[PBEsol on HSE06 geometries] alpha-Al2O3, defect pair of a Ca-on-Al substitution and a Cl-on-O substitution, charge +1, spin 1/2, about C1 symmetry, nucleus: Cl with 3 Al at 2.13 to 2.24 Å and 1 Ca at 2.51 Å, part of the defect, 6.03 Å from the atom with the most spin (remark: the isotropic part lacks core polarization; in a test radical the isotropic part was over 25% off the all-electron value): a_iso(³⁵Cl) = 0.62 MHz, b(³⁵Cl) (with A∥ = a + 2b) = 1.36 MHz